Calculated properties

Within TM, BaSrAuBi [F-43m] is found to have a volume of 32.9 Å³/atom.
Within r²SCAN, Zr2NbC2N [I4/mmm] is found to have a volume of 12.2 Å³/atom.
Cs2CaI3Cl [Immm] was studied in r²SCAN+D4, where its volume equals 45.8 Å³/atom.
Within HSE, SiZrCN [R3m] is found to have a volume of 10.1 Å³/atom.